Crystal, Symmetry, System, Theory, Remark, Result, measured
LaIr2As2, P4/nmm, -, PW91, doubtful: it includes the strain energy of another functional's geometry, formation energy -0.77 eV atom⁻¹, -
trigonal NaSbTe2, "P3m1, #156", "(11-20)-oriented surface, 15.6 Å film", r2SCAN meta-GGA, "doubtful: the cells may differ in a second way, such as a distortion that only some of them made, so their differences needn't come from the stated change", ionization energy 5.27 eV, -
MoN, P63/mmc, "(11-20) surface, 4.2 Å film", DFT (PBE), -, DOS near E_F (about ±0.2 eV) 0.457 states/eV per atom, -
trigonal HfSSe, "P3m1, #156", -, DFT-LDA, -, V/N 21.9 Å^3/atom, -
hexagonal PaPt3, "P63/mmc, #194", "(0001)-oriented surface, 5.0 Å film", r2SCAN+SOC, -, DOS near E_F (about ±0.2 eV) 0.474 states/eV per atom, -
rhombohedral tetraaluminium tricarbide, "R-3m, #166", "(11-20)-oriented surface, 8.3 Å film", DFT (PBE), -, ionization energy 4.65 eV, -
trigonal ScInAlN3, "P3m1, #156", "(11-20)-oriented surface, 7.8 Å film", SevenNet-0+D3(BJ) (machine-learned potential), -, surface formation energy 2.10 J/m2, -
LiAuAsCl, Pmmn, "(010) surface, 7.1 Å film", DFT (PBEsol), -, average distance from each atom to its closest neighbor 2.451 angstrom; z_max − z_min of the slab's atomic positions 5.184 angstrom; shortest interatomic distance 2.386 angstrom, -
RbScO2, R-3m, "(11-20) surface, 6.4 Å film", DFT (PBE), -, ionization energy 3.64 eV, -
hexagonal LaTiAl4, "P6/mmm, #191", "(11-20)-oriented surface, 4.5 Å film", r2SCAN meta-GGA, -, workfunction 4.23 eV, -
cubic sodium hexafluorophosphate, "Fm-3m, #225", "(001)-oriented surface, 11.7 Å film", DFT (PBE), -, EA 2.19 eV, -
B2 nickel monoaluminide, "Pm-3m, #221", "(110)-oriented surface, 22.3 Å film", DFT-LDA, -, DOS near E_F (about ±0.2 eV) 0.424 states/eV per atom, -
rhombohedral MgZn2O3, "R3, #146", "Vac(Zn)^0 (site 2 of 2), 24-atom cell", DFT (PBEsol), "doubtful: the moment doesn't fit the electron count, so bands are partly filled on this k-mesh", cell spin magnetic moment 1.841 Bohr magnetons; highest spin magnetic moment among all atomic sites 0.308 Bohr magnetons, -
nickel monosilicide, -, "thin film exposing the (001) face, about 11 Å thick, with Ge for the outermost Si", DFT (PBE), -, DOS near E_F (about ±0.2 eV) 0.394 states/eV per atom, -
half-Heusler ScNiSb, "F-43m, #216", "Sc(Ni)^0, 24-atom cell", BLYP, doubtful, cell spin magnetic moment 0.340 Bohr magnetons; highest spin magnetic moment among all atomic sites 0.078 Bohr magnetons, -
monoclinic ordered Sn0.25Si0.75, "P2/m, #10", "(100)-oriented surface, 17.1 Å film, hydrogen-capped", SevenNet-l3i5 (machine-learned potential), -, surface energy γ relative to the bulk crystal and gas-phase H2 0.194 J/m2, -
tetragonal ordered Hf0.5Zr0.5N, "P4/mmm, #123", "(110)-oriented surface, 6.8 Å film", DFT (PBE), -, DOS near E_F (about ±0.2 eV) 0.378 states/eV per atom, -
hexagonal hafnium(III) nitride, "P63/mmc, #194", "F(N), under -3% of biaxial strain in the (0001) plane, 1 in 18", DFT (PBE), -, DOS near E_F (about ±0.4 eV) 0.312 states/eV per atom, -
LiI, Fm-3m, "(001) surface, 11.8 Å film", HSE06@PBE, -, calculated smallest valence-to-conduction band gap at the same k-point 5.256 eV, bulk LiI (Fm-3m): band gap = 5.9 eV
trigonal Ge3SSeTe, "P3m1, #156", "(11-20)-oriented surface, 4.0 Å film", r2SCAN meta-GGA, -, EA 3.91 eV, -
trigonal niobium hemicarbide, "P-3m1, #164", "Vac(Nb)^0, under -1% of biaxial strain in the (0001) plane, 27-atom cell", r2SCAN meta-GGA, -, DOS near E_F (about ±0.4 eV) 0.486 states/eV per atom, -
WC-type niobium(III) nitride, "P-6m2, #187", "(11-20)-oriented surface, 14.8 Å film", DFT (PBE), -, average distance from each atom to its closest neighbor 2.189 angstrom; z_max − z_min of the slab's atomic positions 13.14 angstrom; shortest interatomic distance 2.058 angstrom, -
orthorhombic Sr2Ca2SnGe, "Pmn21, #31", -, DFT (PBEsol), -, formation energy -0.66 eV atom⁻¹, -
trigonal MgZn2S2Se, "P3m1, #156", "(11-20)-oriented surface, 7.9 Å film", PW91, -, EA 3.32 eV, -